Computed values

Formula & Space group & Case & Functional & Remark & Result \\
\hline
a free-standing (10-10) film of 4 cation layers cut from hexagonal (P-3m1) La2O3 & - & indexed on a 3.9 × 3.9 × 6.1 Å cell, 2×1 cell, with 5 H2O taken up on each face per 48 Å² cell & PBEsol on r2SCAN+rVV10 geometries & the same calculation in r2SCAN+rVV10 missed its lab check & surface energy γ (mean of both faces, relative to the crystal and free H2O at 0 K) -0.97 J m⁻² \\
zinc-blende GaAs & F-43m & F on As's site, net spin 1 μB at charge +1 and 0 μB at charge 0 & HISS & one charge is never the lowest (negative U); it has rearranged away from the named sites & total mass-weighted distortion ΔQ (+1/0) 10.58 amu^½ Å; largest atomic displacement between the +1 and 0 charge states 0.92 Å \\
HZO & Pc, monoclinic & interstitial hydrogen adjacent to fluorine replacing oxygen, at an O site coordinated by 1 Hf and 2 Zr (mean distance 2.11 Å), magnetic moment 1 μB in charge state +1 and 0 μB in charge state 0, metastable configuration in charge state 0 & HISS & one charge is never the lowest (negative U); the host also self-traps holes; such values missed their lab check & emission linewidth at 0 K for hole capture by the 0 charge state 0.50 eV \\
cobalt & P6$_{3}$/mmc, hexagonal & freestanding 2.38-nm-thick (0001)-oriented thin film, 12-layer slab & RPBE on rescaled PBEsol geometries & - & electronic density of states at the Fermi energy, N(E$_{F}$) 0.917 states/(eV atom) \\